First-principles data

BaSiTe3 (P-1, triclinic); r2SCAN+rVV10; enthalpy of formation -0.88 eV/atom
Mn3Rh (Cmcm, orthorhombic); r2SCAN; enthalpy of formation -0.31 eV/atom
Cs3NaPb4 (Cmcm); r2SCAN; enthalpy of formation -0.40 eV/atom
orthorhombic CaMoO3; r2SCAN+U+rVV10; enthalpy of formation -2.65 eV/atom; vs experiment: formation enthalpy = -296 kcal/mol (298 K)
HgCd4Te5 (R3m, rhombohedral); HSE06+D3; enthalpy of formation -0.41 eV/atom
LuMn2Ge2 (I4/mmm, tetragonal); r2SCAN; enthalpy of formation -0.50 eV/atom
Cd2SeS (P-4m2, tetragonal); HSE06+D3; enthalpy of formation -0.71 eV/atom
CaPd5As2 (Immm, orthorhombic); r2SCAN; enthalpy of formation -0.61 eV/atom
Hf3InC (Pm-3m, cubic); r2SCAN; enthalpy of formation -0.55 eV/atom
Gd3Ni8Sn4 (P6_3mc, hexagonal); r2SCAN; enthalpy of formation -0.44 eV/atom
Hf6ON (R-3, rhombohedral); r2SCAN; enthalpy of formation -1.25 eV/atom
NaInSi2O6 pyroxene; r2SCAN; enthalpy of formation -2.64 eV/atom
Sr2Ru3O8 (C2/m, monoclinic); r2SCAN+U; enthalpy of formation -1.79 eV/atom
orthorhombic perovskite CaVO3; r2SCAN+U; enthalpy of formation -2.94 eV/atom
Mn2VGe (Fm-3m); r2SCAN; enthalpy of formation -0.25 eV/atom
La2SnTe (C2/c, monoclinic); r2SCAN; enthalpy of formation -1.43 eV/atom
FeGe3 (Cmce, orthorhombic); r2SCAN; enthalpy of formation 0.18 eV/atom
Sr2NiWO6 (I4/m); r2SCAN+U; enthalpy of formation -2.63 eV/atom
zinc-blende ZnS (F-43m, cubic); HSEsol; enthalpy of formation -0.98 eV/atom; vs experiment: formation enthalpy = -203 kJ/mol (β)
Tl2MoF6 (P-3m1, trigonal); r2SCAN+U; enthalpy of formation -2.46 eV/atom
ZrAuIn (F-43m, cubic); r2SCAN; enthalpy of formation -0.62 eV/atom
tetragonal SiS2 (I-42d); r2SCAN+rVV10; enthalpy of formation -0.75 eV/atom; vs experiment: SiS2 (Ibam): formation enthalpy = -250.6 kJ/mol, or -0.8658 eV/atom (298 K)
rock-salt SrO (Fm-3m, cubic); r2SCAN; enthalpy of formation -2.98 eV/atom; vs experiment: formation enthalpy = -592 kJ/mol, or -3.068 eV/atom (NaCl type, 298 K)
TcIr (P-6m2, hexagonal); r2SCAN; enthalpy of formation -0.23 eV/atom
PbZrS3 (Pnma, orthorhombic); HSE06+D3; enthalpy of formation -1.31 eV/atom
Na2CdCl4 (Pbam); r2SCAN; enthalpy of formation -1.79 eV/atom
Sr5Ga6O14 (P2_1/c, monoclinic); r2SCAN; enthalpy of formation -2.56 eV/atom
ZrMn6GaGe5 (P-6m2, hexagonal); r2SCAN; enthalpy of formation -0.27 eV/atom
Cr3B2 (P4/mbm, tetragonal), no spin; r2SCAN; enthalpy of formation -0.30 eV/atom
MgHg2Se3 (Cmc2_1, orthorhombic); r2SCAN+U; enthalpy of formation -0.65 eV/atom
LuAs3O9 (Cc); r2SCAN+rVV10; enthalpy of formation -1.81 eV/atom
Sr2CaP4 (Fdd2, orthorhombic); r2SCAN; enthalpy of formation -1.14 eV/atom